Simulation summary

| formula | symmetry | case | functional | average volume per atom [Å³/atom] |
|---|---|---|---|---|
| UCsTeSe | No. 166 | - | GGA-PBE | 36.6 |
| MgIr5Be2B2 | Cmmm | - | r²SCAN | 11.9 |
| CsTiBO4 | P63mc | - | r²SCAN | 15.5 |
| Cs2CuSb | C2/m | - | r²SCAN | 42.1 |
| chromium tungsten oxide Cr3W2O15 | No. 5 | - | r²SCAN | 12.8 |
| HgIn2SeS3 | Ima2 | - | r2SCAN+rVV10 | 23.9 |
| strontium lanthanum ruthenium arsenide SrLaRu4As4 | No. 12 | - | GGA-PBEsol | 18.6 |
| potassium niobium vanadium oxide KNbV2O8 | No. 63 | - | r2SCAN+rVV10 | 13.3 |
| intermetallic CoOsBe4 | No. 150 | - | r²SCAN | 9.9 |
| inverse spinel Ga2MgO4 | No. 74 | no spin | r2SCAN+U | 10.1 |
| Cs3Lu2Zn2Cl13 | C2 | - | r2SCAN+rVV10 | 28.5 |
| GaPtIrUSi | No. 129 | - | r²SCAN | 17.6 |
| KCrVO6 | P-1 | - | r2SCAN+rVV10 | 15.7 |
| intermetallic ThPt2 | No. 139 | - | r2SCAN+D4 | 20.9 |
| cesium aluminum fluoride CsAl2F7 | No. 13 | - | r2SCAN+rVV10 | 13.3 |
| Sr2P2TeS5 | No. 1 | - | r2SCAN+rVV10 | 25.5 |